First-principles data

Q: What does r2SCAN meta-GGA give for tetragonal tantalum trialuminide (TaAl₃) (I4/mmm) (D0₂₂, shear (001)/[010], all other stress components relaxed)?
A: The separation of the tantalum–aluminum neighbours most extended by the load when sheared to 17.5% strain is 3.225 angstrom and the separation of the tantalum–aluminum neighbours most extended by the load when sheared to 21% strain is 3.316 angstrom.